Computed values

Compound; Space group; Theory; Remark; Lowest Γ-point phonon frequency excluding acoustic modes (imaginary reported as negative) [1/cm]
L12 Mn3Ge; Pm-3m, no. 221; HSE06; doubtful; 153.2